Computed values

Within DFT-PBEsol, AlNbC2 (space group P-6m2) (remark: doubtful) is found to have an e-ph resistivity at 300 K (I ∥ ab) of 46.89 uOhm cm, a ρ_ph(300 K) along c of 59.34 uOhm cm, an electron-phonon coupling strength λ of 0.203 and an average distance an electron travels between collisions at 300 K of 10.72 nm.